Relaxed structures from a DFT study of the reaction H2(g) + CH3* → H* + CH4(g) (exchange with a surface group; the molecule's H atom bonds to the surface group's C atom, and the rest of the molecule stays on the surface) at a surface In atom at the trench's edge on otherwise clean InAs(001)-β2(2×4)

They can include metastable forms and reference structures, such as a clean host or a free molecule. Learned potentials proposed many of the starting structures, and made any amorphous part.

A slab (As56CH30In44), relaxed in r2SCAN+rVV10 with the first 56 atoms held:
131
Lattice="17.2042 0 0 0 17.2042 0 0 0 25" pbc="T T F"
H 0.987 0 6
H 3.314 0 6
H 7.615 0 6
H 9.589 0 6
H 11.916 0 6
H 16.217 0 6
H 3.314 4.301 6
H 5.288 4.301 6
H 7.615 4.301 6
H 11.916 4.301 6
H 13.89 4.301 6
H 16.217 4.301 6
H 0.987 8.602 6
H 3.314 8.602 6
H 7.615 8.602 6
H 9.589 8.602 6
H 11.916 8.602 6
H 16.217 8.602 6
H 3.314 12.903 6
H 5.288 12.903 6
H 7.615 12.903 6
H 11.916 12.903 6
H 13.89 12.903 6
H 16.217 12.903 6
As 2.15 0 6.994
As 6.452 0 6.994
As 10.753 0 6.994
As 15.054 0 6.994
As 2.15 4.301 6.994
As 6.452 4.301 6.994
As 10.753 4.301 6.994
As 15.054 4.301 6.994
As 2.15 8.602 6.994
As 6.452 8.602 6.994
As 10.753 8.602 6.994
As 15.054 8.602 6.994
As 2.15 12.903 6.994
As 6.452 12.903 6.994
As 10.753 12.903 6.994
As 15.054 12.903 6.994
In 2.15 2.15 8.514
In 6.452 2.15 8.514
In 10.753 2.15 8.514
In 15.054 2.15 8.514
In 2.15 6.452 8.514
In 6.452 6.452 8.514
In 10.753 6.452 8.514
In 15.054 6.452 8.514
In 2.15 10.753 8.514
In 6.452 10.753 8.514
In 10.753 10.753 8.514
In 15.054 10.753 8.514
In 2.15 15.054 8.514
In 6.452 15.054 8.514
In 10.753 15.054 8.514
In 15.054 15.054 8.514
As 12.897 2.108 9.967
As 4.323 2.174 10.025
As 0.049 2.254 9.963
As 8.62 2.27 10.026
As 8.619 6.339 10.015
As 4.325 6.423 10.03
As 12.898 10.718 9.963
As 4.323 10.789 10.024
As 8.623 10.826 10.033
As 0.049 10.855 9.964
As 8.62 14.949 10.023
As 4.326 15.028 10.03
As 12.971 6.441 10.143
As 17.192 6.415 10.129
As 12.972 15.047 10.134
As 17.193 15.018 10.13
In 8.702 0.009 11.35
In 8.733 8.564 11.381
In 4.382 0.001 11.469
In 16.977 0.126 11.471
In 4.373 8.609 11.451
In 16.957 8.725 11.467
In 13.329 0.074 11.554
In 13.106 4.164 11.623
In 4.418 4.294 11.626
In 13.285 8.692 11.566
In 13.172 12.785 11.59
In 4.432 12.908 11.634
In 17.116 4.228 11.695
In 8.702 4.323 11.719
In 17.13 12.831 11.696
In 8.681 12.89 11.692
As 2.093 0.011 12.844
As 6.572 0.003 12.847
As 10.948 8.547 12.832
As 2.083 8.621 12.832
As 6.567 8.625 12.83
As 10.948 17.188 12.789
As 15.106 3.416 13.247
As 2.238 4.292 13.204
As 10.867 4.309 13.221
As 2.25 12.909 13.205
As 10.891 12.906 13.208
As 15.174 0.914 13.258
As 6.53 4.27 13.304
As 15.162 9.513 13.256
As 15.118 12.014 13.253
As 6.54 12.912 13.321
In 2.899 1.988 14.34
In 10.252 1.986 14.303
In 2.845 6.618 14.31
In 2.885 10.598 14.328
In 10.254 10.587 14.281
In 2.898 15.224 14.321
In 10.192 15.216 14.31
In 6.398 6.661 14.548
In 11.008 6.608 14.637
In 6.533 10.525 14.639
In 6.565 1.892 14.67
In 6.558 15.304 14.655
H 13.006 2.074 15.605
H 13.423 5.781 15.578
As 8.686 7.455 15.768
C 12.745 6.557 15.934
H 13.248 7.523 15.903
As 8.678 1.248 16.233
H 12.56 1.884 16.173
As 4.424 7.358 16.234
As 4.456 9.842 16.241
As 8.663 9.893 16.212
As 4.462 15.959 16.244
As 8.655 15.968 16.25
As 4.466 1.238 16.254
H 12.443 6.334 16.957
H 8.644 7.025 17.217

A slab (As56CH30In44), relaxed in r2SCAN+rVV10 with the first 56 atoms held:
131
Lattice="17.2042 0 0 0 17.2042 0 0 0 25" pbc="T T F"
H 0.987 0 6
H 3.314 0 6
H 7.615 0 6
H 9.589 0 6
H 11.916 0 6
H 16.217 0 6
H 3.314 4.301 6
H 5.288 4.301 6
H 7.615 4.301 6
H 11.916 4.301 6
H 13.89 4.301 6
H 16.217 4.301 6
H 0.987 8.602 6
H 3.314 8.602 6
H 7.615 8.602 6
H 9.589 8.602 6
H 11.916 8.602 6
H 16.217 8.602 6
H 3.314 12.903 6
H 5.288 12.903 6
H 7.615 12.903 6
H 11.916 12.903 6
H 13.89 12.903 6
H 16.217 12.903 6
As 2.15 0 6.994
As 6.452 0 6.994
As 10.753 0 6.994
As 15.054 0 6.994
As 2.15 4.301 6.994
As 6.452 4.301 6.994
As 10.753 4.301 6.994
As 15.054 4.301 6.994
As 2.15 8.602 6.994
As 6.452 8.602 6.994
As 10.753 8.602 6.994
As 15.054 8.602 6.994
As 2.15 12.903 6.994
As 6.452 12.903 6.994
As 10.753 12.903 6.994
As 15.054 12.903 6.994
In 2.15 2.15 8.514
In 6.452 2.15 8.514
In 10.753 2.15 8.514
In 15.054 2.15 8.514
In 2.15 6.452 8.514
In 6.452 6.452 8.514
In 10.753 6.452 8.514
In 15.054 6.452 8.514
In 2.15 10.753 8.514
In 6.452 10.753 8.514
In 10.753 10.753 8.514
In 15.054 10.753 8.514
In 2.15 15.054 8.514
In 6.452 15.054 8.514
In 10.753 15.054 8.514
In 15.054 15.054 8.514
As 12.897 2.108 9.967
As 4.323 2.174 10.025
As 0.049 2.254 9.964
As 8.62 2.271 10.026
As 8.619 6.34 10.015
As 4.325 6.423 10.029
As 12.898 10.718 9.963
As 4.323 10.79 10.024
As 8.623 10.827 10.033
As 0.049 10.855 9.964
As 8.62 14.95 10.023
As 4.326 15.028 10.03
As 12.971 6.441 10.143
As 17.192 6.415 10.128
As 12.972 15.048 10.134
As 17.193 15.017 10.129
In 8.704 0.01 11.35
In 8.733 8.564 11.381
In 4.382 0.001 11.469
In 16.977 0.125 11.47
In 4.372 8.609 11.45
In 16.954 8.725 11.468
In 13.329 0.074 11.556
In 13.107 4.163 11.622
In 4.418 4.294 11.626
In 13.285 8.692 11.566
In 13.173 12.786 11.589
In 4.431 12.908 11.634
In 17.115 4.229 11.695
In 8.703 4.323 11.72
In 17.129 12.83 11.696
In 8.681 12.891 11.692
As 2.093 0.011 12.843
As 6.572 0.003 12.846
As 10.948 8.549 12.83
As 2.082 8.621 12.831
As 6.565 8.625 12.829
As 10.948 17.19 12.791
As 15.107 3.417 13.247
As 2.238 4.292 13.202
As 10.867 4.308 13.221
As 2.249 12.909 13.204
As 10.891 12.908 13.207
As 15.176 0.914 13.259
As 6.53 4.271 13.304
As 15.161 9.513 13.258
As 15.118 12.015 13.254
As 6.539 12.912 13.32
In 2.898 1.988 14.339
In 10.254 1.987 14.306
In 2.844 6.618 14.308
In 2.884 10.598 14.327
In 10.254 10.589 14.28
In 2.897 15.224 14.32
In 10.19 15.217 14.308
In 6.398 6.661 14.548
In 11.005 6.608 14.634
In 6.532 10.524 14.638
In 6.562 1.892 14.67
In 6.556 15.304 14.654
H 13.474 5.874 15.508
H 13.012 2.038 15.576
As 8.686 7.456 15.767
C 12.742 6.563 15.931
H 13.175 7.56 15.996
H 12.572 1.834 16.145
As 8.674 1.247 16.234
As 4.423 7.358 16.232
As 4.455 9.842 16.24
As 8.663 9.894 16.211
As 4.461 15.958 16.243
As 8.653 15.969 16.249
As 4.465 1.238 16.254
H 12.457 6.222 16.926
H 8.645 7.027 17.217

A slab (As56CH30In44), relaxed in r2SCAN+rVV10 with the first 56 atoms held:
131
Lattice="17.2042 0 0 0 17.2042 0 0 0 25" pbc="T T F"
H 0.987 0 6
H 3.314 0 6
H 7.615 0 6
H 9.589 0 6
H 11.916 0 6
H 16.217 0 6
H 3.314 4.301 6
H 5.288 4.301 6
H 7.615 4.301 6
H 11.916 4.301 6
H 13.89 4.301 6
H 16.217 4.301 6
H 0.987 8.602 6
H 3.314 8.602 6
H 7.615 8.602 6
H 9.589 8.602 6
H 11.916 8.602 6
H 16.217 8.602 6
H 3.314 12.903 6
H 5.288 12.903 6
H 7.615 12.903 6
H 11.916 12.903 6
H 13.89 12.903 6
H 16.217 12.903 6
As 2.15 0 6.994
As 6.452 0 6.994
As 10.753 0 6.994
As 15.054 0 6.994
As 2.15 4.301 6.994
As 6.452 4.301 6.994
As 10.753 4.301 6.994
As 15.054 4.301 6.994
As 2.15 8.602 6.994
As 6.452 8.602 6.994
As 10.753 8.602 6.994
As 15.054 8.602 6.994
As 2.15 12.903 6.994
As 6.452 12.903 6.994
As 10.753 12.903 6.994
As 15.054 12.903 6.994
In 2.15 2.15 8.514
In 6.452 2.15 8.514
In 10.753 2.15 8.514
In 15.054 2.15 8.514
In 2.15 6.452 8.514
In 6.452 6.452 8.514
In 10.753 6.452 8.514
In 15.054 6.452 8.514
In 2.15 10.753 8.514
In 6.452 10.753 8.514
In 10.753 10.753 8.514
In 15.054 10.753 8.514
In 2.15 15.054 8.514
In 6.452 15.054 8.514
In 10.753 15.054 8.514
In 15.054 15.054 8.514
As 12.897 2.109 9.967
As 4.323 2.175 10.025
As 0.049 2.253 9.964
As 8.62 2.271 10.027
As 8.619 6.338 10.016
As 4.325 6.423 10.03
As 12.898 10.718 9.963
As 4.323 10.789 10.024
As 8.623 10.827 10.032
As 0.049 10.854 9.965
As 8.62 14.949 10.023
As 4.326 15.029 10.03
As 12.971 6.441 10.143
As 17.192 6.414 10.129
As 12.972 15.048 10.134
As 17.193 15.019 10.13
In 8.701 0.009 11.349
In 8.73 8.565 11.379
In 4.38 0.001 11.468
In 16.973 0.126 11.474
In 4.371 8.609 11.451
In 16.953 8.724 11.468
In 13.331 0.076 11.554
In 13.111 4.164 11.623
In 4.419 4.294 11.627
In 13.283 8.692 11.566
In 13.174 12.785 11.589
In 4.43 12.907 11.633
In 17.113 4.228 11.695
In 8.706 4.323 11.723
In 17.129 12.831 11.695
In 8.68 12.89 11.691
As 2.092 0.012 12.844
As 6.571 0.003 12.846
As 10.944 8.548 12.828
As 2.081 8.621 12.832
As 6.565 8.623 12.83
As 10.949 17.189 12.79
As 2.239 4.293 13.202
As 10.874 4.307 13.226
As 2.248 12.909 13.205
As 10.892 12.905 13.204
As 15.172 0.917 13.263
As 15.107 3.419 13.251
As 6.533 4.271 13.305
As 15.16 9.512 13.258
As 15.118 12.015 13.254
As 6.538 12.91 13.318
In 2.899 1.989 14.339
In 10.243 1.986 14.3
In 2.844 6.618 14.309
In 2.884 10.598 14.328
In 10.253 10.587 14.279
In 2.896 15.224 14.32
In 10.193 15.213 14.305
In 10.999 6.61 14.635
In 6.398 6.661 14.552
In 6.531 10.524 14.638
In 6.564 1.892 14.668
In 6.555 15.302 14.651
H 13.637 6.644 15.275
As 8.683 7.46 15.773
C 12.752 6.6 15.911
As 8.678 1.234 16.232
As 4.422 7.358 16.234
As 4.455 9.842 16.241
As 8.662 9.898 16.212
As 4.461 15.959 16.242
As 8.652 15.958 16.244
As 4.468 1.238 16.254
H 12.781 5.687 16.504
H 12.739 7.468 16.57
H 10.309 4.644 17.141
H 9.901 4.03 17.241
H 8.641 7.035 17.224

A slab (As56CH30In44), relaxed in r2SCAN+rVV10 with the first 56 atoms held:
131
Lattice="17.2042 0 0 0 17.2042 0 0 0 25" pbc="T T F"
H 0.987 0 6
H 3.314 0 6
H 7.615 0 6
H 9.589 0 6
H 11.916 0 6
H 16.217 0 6
H 3.314 4.301 6
H 5.288 4.301 6
H 7.615 4.301 6
H 11.916 4.301 6
H 13.89 4.301 6
H 16.217 4.301 6
H 0.987 8.602 6
H 3.314 8.602 6
H 7.615 8.602 6
H 9.589 8.602 6
H 11.916 8.602 6
H 16.217 8.602 6
H 3.314 12.903 6
H 5.288 12.903 6
H 7.615 12.903 6
H 11.916 12.903 6
H 13.89 12.903 6
H 16.217 12.903 6
As 2.15 0 6.994
As 6.452 0 6.994
As 10.753 0 6.994
As 15.054 0 6.994
As 2.15 4.301 6.994
As 6.452 4.301 6.994
As 10.753 4.301 6.994
As 15.054 4.301 6.994
As 2.15 8.602 6.994
As 6.452 8.602 6.994
As 10.753 8.602 6.994
As 15.054 8.602 6.994
As 2.15 12.903 6.994
As 6.452 12.903 6.994
As 10.753 12.903 6.994
As 15.054 12.903 6.994
In 2.15 2.15 8.514
In 6.452 2.15 8.514
In 10.753 2.15 8.514
In 15.054 2.15 8.514
In 2.15 6.452 8.514
In 6.452 6.452 8.514
In 10.753 6.452 8.514
In 15.054 6.452 8.514
In 2.15 10.753 8.514
In 6.452 10.753 8.514
In 10.753 10.753 8.514
In 15.054 10.753 8.514
In 2.15 15.054 8.514
In 6.452 15.054 8.514
In 10.753 15.054 8.514
In 15.054 15.054 8.514
As 12.897 2.11 9.968
As 4.324 2.174 10.025
As 0.049 2.254 9.965
As 8.621 2.269 10.026
As 8.618 6.338 10.015
As 4.325 6.423 10.03
As 12.899 10.719 9.964
As 4.323 10.79 10.024
As 8.623 10.827 10.031
As 0.049 10.855 9.964
As 8.62 14.947 10.023
As 4.326 15.027 10.03
As 12.971 6.442 10.143
As 17.192 6.413 10.129
As 12.973 15.049 10.134
As 17.192 15.019 10.13
In 8.7 0.007 11.348
In 8.729 8.564 11.378
In 4.38 0 11.467
In 16.973 0.127 11.475
In 4.372 8.609 11.451
In 16.959 8.724 11.466
In 13.33 0.076 11.554
In 13.109 4.164 11.624
In 4.418 4.294 11.627
In 13.281 8.692 11.567
In 13.173 12.786 11.59
In 4.433 12.907 11.636
In 17.113 4.228 11.696
In 8.703 4.322 11.721
In 17.131 12.831 11.696
In 8.682 12.889 11.692
As 2.092 0.012 12.843
As 6.571 0.003 12.845
As 10.941 8.545 12.824
As 2.083 8.621 12.833
As 6.565 8.625 12.83
As 10.948 17.185 12.788
As 2.238 4.293 13.202
As 10.87 4.306 13.225
As 2.249 12.909 13.206
As 10.892 12.905 13.203
As 15.172 0.916 13.264
As 15.107 3.418 13.251
As 6.532 4.271 13.303
As 15.164 9.513 13.255
As 15.12 12.015 13.253
As 6.542 12.909 13.322
In 2.901 1.988 14.338
In 10.243 1.983 14.297
In 2.847 6.617 14.31
In 2.885 10.598 14.329
In 10.266 10.585 14.284
In 2.898 15.225 14.32
In 10.194 15.212 14.308
In 6.402 6.662 14.549
In 11.012 6.612 14.632
In 6.534 10.522 14.643
In 6.567 1.893 14.667
In 6.559 15.303 14.651
H 12.979 10.394 15.542
H 13.415 5.767 15.595
As 8.691 7.455 15.768
H 13.295 7.529 15.813
C 12.764 6.582 15.912
H 12.522 10.454 16.132
As 8.68 1.243 16.232
As 4.426 7.356 16.234
As 4.456 9.842 16.241
As 8.665 9.894 16.211
As 4.463 15.959 16.241
As 8.655 15.964 16.246
As 4.469 1.238 16.253
H 12.472 6.432 16.95
H 8.645 7.025 17.218

A slab (As56CH30In44), relaxed in r2SCAN+rVV10 with the first 56 atoms held:
131
Lattice="17.2042 0 0 0 17.2042 0 0 0 25" pbc="T T F"
H 0.987 0 6
H 3.314 0 6
H 7.615 0 6
H 9.589 0 6
H 11.916 0 6
H 16.217 0 6
H 3.314 4.301 6
H 5.288 4.301 6
H 7.615 4.301 6
H 11.916 4.301 6
H 13.89 4.301 6
H 16.217 4.301 6
H 0.987 8.602 6
H 3.314 8.602 6
H 7.615 8.602 6
H 9.589 8.602 6
H 11.916 8.602 6
H 16.217 8.602 6
H 3.314 12.903 6
H 5.288 12.903 6
H 7.615 12.903 6
H 11.916 12.903 6
H 13.89 12.903 6
H 16.217 12.903 6
As 2.15 0 6.994
As 6.452 0 6.994
As 10.753 0 6.994
As 15.054 0 6.994
As 2.15 4.301 6.994
As 6.452 4.301 6.994
As 10.753 4.301 6.994
As 15.054 4.301 6.994
As 2.15 8.602 6.994
As 6.452 8.602 6.994
As 10.753 8.602 6.994
As 15.054 8.602 6.994
As 2.15 12.903 6.994
As 6.452 12.903 6.994
As 10.753 12.903 6.994
As 15.054 12.903 6.994
In 2.15 2.15 8.514
In 6.452 2.15 8.514
In 10.753 2.15 8.514
In 15.054 2.15 8.514
In 2.15 6.452 8.514
In 6.452 6.452 8.514
In 10.753 6.452 8.514
In 15.054 6.452 8.514
In 2.15 10.753 8.514
In 6.452 10.753 8.514
In 10.753 10.753 8.514
In 15.054 10.753 8.514
In 2.15 15.054 8.514
In 6.452 15.054 8.514
In 10.753 15.054 8.514
In 15.054 15.054 8.514
As 12.897 2.109 9.967
As 4.323 2.176 10.025
As 0.049 2.253 9.964
As 8.62 2.271 10.027
As 8.619 6.338 10.017
As 4.325 6.422 10.03
As 12.898 10.715 9.963
As 4.323 10.789 10.023
As 8.623 10.823 10.033
As 0.049 10.856 9.964
As 8.62 14.949 10.023
As 4.326 15.03 10.029
As 12.971 6.441 10.143
As 17.193 6.415 10.128
As 12.972 15.048 10.133
As 17.193 15.019 10.13
In 8.701 0.009 11.349
In 4.371 8.609 11.45
In 8.732 8.562 11.384
In 4.381 0.003 11.468
In 16.972 0.127 11.474
In 16.953 8.725 11.466
In 13.331 0.076 11.554
In 13.109 4.164 11.624
In 4.421 4.295 11.629
In 13.285 8.69 11.567
In 13.176 12.785 11.585
In 4.428 12.908 11.631
In 17.112 4.229 11.695
In 8.706 4.322 11.724
In 17.128 12.832 11.696
In 8.68 12.889 11.689
As 2.091 0.014 12.843
As 6.571 0.005 12.846
As 10.948 8.543 12.835
As 2.081 8.622 12.83
As 6.564 8.623 12.83
As 10.949 17.188 12.789
As 2.238 4.294 13.202
As 10.873 4.305 13.23
As 2.248 12.911 13.204
As 10.893 12.904 13.199
As 15.172 0.917 13.264
As 15.106 3.419 13.252
As 6.533 4.273 13.309
As 15.161 9.512 13.258
As 15.117 12.015 13.254
As 6.536 12.912 13.314
In 2.899 1.99 14.339
In 10.242 1.982 14.302
In 2.842 6.62 14.308
In 2.881 10.599 14.326
In 10.254 10.59 14.276
In 2.896 15.226 14.319
In 10.194 15.21 14.301
In 10.995 6.607 14.643
In 6.396 6.664 14.556
In 6.526 10.528 14.633
In 6.553 15.301 14.648
In 6.566 1.893 14.671
H 13.583 6.262 15.406
As 8.676 7.475 15.776
C 12.704 6.565 15.974
As 8.68 1.224 16.234
As 4.418 7.361 16.235
As 4.453 9.845 16.239
As 8.657 9.913 16.206
As 8.652 15.948 16.241
As 4.462 15.959 16.242
As 4.467 1.238 16.253
H 12.868 7.556 16.396
H 12.529 5.848 16.775
H 9.474 4.003 17.137
H 9.676 4.717 17.063
H 8.627 7.06 17.229

A slab (As56H26In44), relaxed in r2SCAN+rVV10 with the first 56 atoms held:
126
Lattice="17.2042 0 0 0 17.2042 0 0 0 25" pbc="T T F"
H 0.987 0 6
H 3.314 0 6
H 7.615 0 6
H 9.589 0 6
H 11.916 0 6
H 16.217 0 6
H 3.314 4.301 6
H 5.288 4.301 6
H 7.615 4.301 6
H 11.916 4.301 6
H 13.89 4.301 6
H 16.217 4.301 6
H 0.987 8.602 6
H 3.314 8.602 6
H 7.615 8.602 6
H 9.589 8.602 6
H 11.916 8.602 6
H 16.217 8.602 6
H 3.314 12.903 6
H 5.288 12.903 6
H 7.615 12.903 6
H 11.916 12.903 6
H 13.89 12.903 6
H 16.217 12.903 6
As 2.15 0 6.994
As 6.452 0 6.994
As 10.753 0 6.994
As 15.054 0 6.994
As 2.15 4.301 6.994
As 6.452 4.301 6.994
As 10.753 4.301 6.994
As 15.054 4.301 6.994
As 2.15 8.602 6.994
As 6.452 8.602 6.994
As 10.753 8.602 6.994
As 15.054 8.602 6.994
As 2.15 12.903 6.994
As 6.452 12.903 6.994
As 10.753 12.903 6.994
As 15.054 12.903 6.994
In 2.15 2.15 8.514
In 6.452 2.15 8.514
In 10.753 2.15 8.514
In 15.054 2.15 8.514
In 2.15 6.452 8.514
In 6.452 6.452 8.514
In 10.753 6.452 8.514
In 15.054 6.452 8.514
In 2.15 10.753 8.514
In 6.452 10.753 8.514
In 10.753 10.753 8.514
In 15.054 10.753 8.514
In 2.15 15.054 8.514
In 6.452 15.054 8.514
In 10.753 15.054 8.514
In 15.054 15.054 8.514
As 12.898 2.095 9.963
As 0.049 2.249 9.963
As 4.324 2.168 10.026
As 8.621 2.245 10.023
As 4.326 6.421 10.031
As 8.624 6.372 10.033
As 12.898 10.731 9.973
As 4.323 10.787 10.023
As 0.048 10.859 9.96
As 8.618 10.858 10.021
As 8.62 14.922 10.029
As 4.325 15.023 10.028
As 17.192 6.417 10.128
As 12.97 6.451 10.135
As 12.97 15.036 10.136
As 17.191 15.014 10.128
In 8.721 8.626 11.388
In 8.697 17.182 11.35
In 16.978 0.119 11.469
In 4.373 8.609 11.453
In 16.946 8.732 11.464
In 4.379 17.197 11.468
In 13.33 0.062 11.552
In 13.201 4.174 11.558
In 4.415 4.29 11.621
In 13.296 8.686 11.564
In 4.428 12.904 11.64
In 17.137 4.227 11.688
In 8.681 4.308 11.683
In 13.097 12.788 11.652
In 17.101 12.829 11.698
In 8.694 12.873 11.74
As 2.092 0.003 12.844
As 2.076 8.636 12.819
As 6.561 8.617 12.845
As 10.947 8.753 12.826
As 6.569 17.191 12.848
As 10.946 17.2 12.79
As 15.124 3.414 13.242
As 10.913 4.218 13.182
As 2.243 4.288 13.204
As 2.236 12.907 13.196
As 15.175 0.912 13.255
As 6.534 4.252 13.305
As 15.16 9.513 13.262
As 15.102 12.014 13.26
As 10.852 12.842 13.254
As 6.526 12.892 13.326
In 10.456 6.602 14.135
In 10.188 1.935 14.343
In 2.893 1.977 14.34
In 2.807 6.631 14.301
In 2.879 10.606 14.33
In 2.896 15.211 14.32
In 10.233 15.18 14.28
In 6.307 6.638 14.536
In 6.551 1.867 14.675
In 6.577 10.514 14.666
In 6.56 15.279 14.651
In 10.769 10.581 14.773
H 12.255 10.6 15.675
As 8.583 7.496 15.793
As 4.373 7.365 16.24
As 4.446 9.846 16.233
As 8.647 9.906 16.247
As 4.463 15.947 16.24
As 8.673 15.92 16.223
As 4.456 1.226 16.259
As 8.643 1.198 16.275
H 8.801 6.907 17.166

A slab (As56H26In44), relaxed in r2SCAN+rVV10 with the first 56 atoms held:
126
Lattice="17.2042 0 0 0 17.2042 0 0 0 25" pbc="T T F"
H 0.987 0 6
H 3.314 0 6
H 7.615 0 6
H 9.589 0 6
H 11.916 0 6
H 16.217 0 6
H 3.314 4.301 6
H 5.288 4.301 6
H 7.615 4.301 6
H 11.916 4.301 6
H 13.89 4.301 6
H 16.217 4.301 6
H 0.987 8.602 6
H 3.314 8.602 6
H 7.615 8.602 6
H 9.589 8.602 6
H 11.916 8.602 6
H 16.217 8.602 6
H 3.314 12.903 6
H 5.288 12.903 6
H 7.615 12.903 6
H 11.916 12.903 6
H 13.89 12.903 6
H 16.217 12.903 6
As 2.15 0 6.994
As 6.452 0 6.994
As 10.753 0 6.994
As 15.054 0 6.994
As 2.15 4.301 6.994
As 6.452 4.301 6.994
As 10.753 4.301 6.994
As 15.054 4.301 6.994
As 2.15 8.602 6.994
As 6.452 8.602 6.994
As 10.753 8.602 6.994
As 15.054 8.602 6.994
As 2.15 12.903 6.994
As 6.452 12.903 6.994
As 10.753 12.903 6.994
As 15.054 12.903 6.994
In 2.15 2.15 8.514
In 6.452 2.15 8.514
In 10.753 2.15 8.514
In 15.054 2.15 8.514
In 2.15 6.452 8.514
In 6.452 6.452 8.514
In 10.753 6.452 8.514
In 15.054 6.452 8.514
In 2.15 10.753 8.514
In 6.452 10.753 8.514
In 10.753 10.753 8.514
In 15.054 10.753 8.514
In 2.15 15.054 8.514
In 6.452 15.054 8.514
In 10.753 15.054 8.514
In 15.054 15.054 8.514
As 12.896 2.089 9.974
As 0.048 2.247 9.961
As 4.324 2.166 10.024
As 8.618 2.251 10.019
As 8.622 6.319 10.029
As 4.325 6.417 10.031
As 12.899 10.72 9.961
As 4.324 10.788 10.026
As 0.049 10.86 9.962
As 8.62 10.868 10.025
As 4.326 15.027 10.028
As 8.622 14.991 10.034
As 12.969 6.425 10.137
As 17.192 6.408 10.128
As 17.192 15.022 10.127
As 12.971 15.052 10.134
In 8.689 8.589 11.315
In 8.727 0.034 11.422
In 4.373 8.605 11.446
In 16.95 0.125 11.477
In 13.366 8.673 11.512
In 16.974 8.724 11.454
In 4.381 17.199 11.477
In 13.267 0.061 11.607
In 13.117 4.154 11.623
In 4.412 4.283 11.626
In 13.171 12.792 11.584
In 4.43 12.909 11.636
In 17.101 4.216 11.695
In 8.696 4.268 11.728
In 17.131 12.838 11.692
In 8.677 12.932 11.695
As 10.967 8.68 12.738
As 2.084 0.012 12.834
As 2.084 8.627 12.829
As 6.57 8.608 12.836
As 10.928 0.083 12.871
As 6.563 17.193 12.859
As 10.871 4.136 13.24
As 2.229 4.277 13.196
As 15.177 9.515 13.248
As 15.118 12.016 13.244
As 2.246 12.918 13.203
As 10.892 12.94 13.204
As 15.16 0.906 13.269
As 15.102 3.409 13.258
As 6.524 4.23 13.308
As 6.535 12.915 13.325
In 10.488 6.541 14.088
In 2.893 1.974 14.349
In 2.807 6.605 14.296
In 2.875 10.61 14.321
In 10.234 10.647 14.288
In 2.891 15.237 14.324
In 10.185 15.259 14.319
In 6.308 6.614 14.515
In 6.518 10.527 14.626
In 6.602 1.851 14.711
In 6.556 15.304 14.686
In 10.749 1.864 14.842
H 12.274 2.011 15.664
As 8.612 7.476 15.744
As 4.388 7.358 16.226
As 4.448 9.839 16.231
As 8.659 9.892 16.212
As 4.45 1.238 16.262
As 8.636 1.22 16.296
As 8.643 15.942 16.285
As 4.442 15.958 16.257
H 8.855 6.942 17.136

A slab (As56H26In44), relaxed in r2SCAN+rVV10 with the first 56 atoms held:
126
Lattice="17.2042 0 0 0 17.2042 0 0 0 25" pbc="T T F"
H 0.987 0 6
H 3.314 0 6
H 7.615 0 6
H 9.589 0 6
H 11.916 0 6
H 16.217 0 6
H 3.314 4.301 6
H 5.288 4.301 6
H 7.615 4.301 6
H 11.916 4.301 6
H 13.89 4.301 6
H 16.217 4.301 6
H 0.987 8.602 6
H 3.314 8.602 6
H 7.615 8.602 6
H 9.589 8.602 6
H 11.916 8.602 6
H 16.217 8.602 6
H 3.314 12.903 6
H 5.288 12.903 6
H 7.615 12.903 6
H 11.916 12.903 6
H 13.89 12.903 6
H 16.217 12.903 6
As 2.15 0 6.994
As 6.452 0 6.994
As 10.753 0 6.994
As 15.054 0 6.994
As 2.15 4.301 6.994
As 6.452 4.301 6.994
As 10.753 4.301 6.994
As 15.054 4.301 6.994
As 2.15 8.602 6.994
As 6.452 8.602 6.994
As 10.753 8.602 6.994
As 15.054 8.602 6.994
As 2.15 12.903 6.994
As 6.452 12.903 6.994
As 10.753 12.903 6.994
As 15.054 12.903 6.994
In 2.15 2.15 8.514
In 6.452 2.15 8.514
In 10.753 2.15 8.514
In 15.054 2.15 8.514
In 2.15 6.452 8.514
In 6.452 6.452 8.514
In 10.753 6.452 8.514
In 15.054 6.452 8.514
In 2.15 10.753 8.514
In 6.452 10.753 8.514
In 10.753 10.753 8.514
In 15.054 10.753 8.514
In 2.15 15.054 8.514
In 6.452 15.054 8.514
In 10.753 15.054 8.514
In 15.054 15.054 8.514
As 12.896 2.111 9.968
As 4.323 2.173 10.024
As 0.049 2.255 9.963
As 8.621 2.27 10.027
As 8.619 6.34 10.016
As 4.325 6.423 10.028
As 12.898 10.717 9.964
As 4.323 10.792 10.023
As 8.624 10.823 10.035
As 0.049 10.858 9.963
As 8.62 14.949 10.024
As 4.326 15.028 10.03
As 12.971 6.444 10.143
As 17.192 6.416 10.128
As 17.193 15.02 10.129
As 12.971 15.05 10.134
In 8.702 0.009 11.351
In 4.372 8.611 11.447
In 8.733 8.562 11.386
In 4.381 0.001 11.468
In 16.972 0.128 11.472
In 16.954 8.728 11.465
In 13.33 0.078 11.555
In 13.119 4.168 11.622
In 4.415 4.293 11.624
In 13.292 8.693 11.568
In 13.175 12.787 11.587
In 4.431 12.908 11.636
In 17.111 4.23 11.695
In 8.703 4.324 11.721
In 17.13 12.834 11.694
In 8.681 12.889 11.692
As 2.091 0.013 12.843
As 6.571 0.002 12.846
As 10.953 8.546 12.835
As 2.081 8.625 12.827
As 6.562 8.623 12.829
As 10.949 17.192 12.792
As 2.236 4.293 13.2
As 10.873 4.309 13.224
As 2.248 12.911 13.204
As 10.891 12.904 13.207
As 15.173 0.914 13.262
As 15.108 3.416 13.254
As 6.528 4.27 13.301
As 15.165 9.518 13.259
As 15.119 12.02 13.252
As 6.538 12.911 13.321
In 2.898 1.99 14.339
In 10.241 1.987 14.306
In 2.835 6.621 14.305
In 2.881 10.6 14.327
In 10.254 10.587 14.287
In 2.896 15.227 14.32
In 10.193 15.214 14.308
In 6.38 6.658 14.545
In 10.965 6.604 14.628
In 6.527 10.524 14.638
In 6.564 1.892 14.667
In 6.556 15.304 14.654
H 12.289 6.59 15.74
As 8.662 7.453 15.765
As 8.676 1.243 16.237
As 4.411 7.358 16.232
As 4.45 9.841 16.241
As 8.655 9.89 16.212
As 4.461 15.961 16.243
As 8.654 15.964 16.248
As 4.467 1.24 16.253
H 8.643 7.019 17.213
